Computed values

1. Mg adatom at a close-packed Ag(100) step: r2SCAN+rVV10 distance to the nearest Ag atom (at the step's foot) 2.75 Å, Bader charge (at the step's foot) 1.21 e, magnitude of its Hirshfeld spin moment (at the step's foot) 0.00 μB